Computed values

formula  space group  case  method  average DOS within approximately ±0.2 eV of the Fermi level [states/eV per atom]
CuPtRhNb  I$\bar{4}$m2, #119  (100) facet, 5.9-Å-thick slab  vdW-DF3-opt1  1.129